{"formula": "tetragonal SrHfPd2Al", "sg": "I-4m2, tetragonal", "xc": "LDA", "density of states within about 0.2 eV of the Fermi level [states/eV per atom]": 0.933}
{"formula": "rhombohedral Mg6HgSe3Te4", "sg": "R3m, rhombohedral", "xc": "MACE-MPA-0 (machine-learned potential)", "volume [Å³ per atom]": 31.6}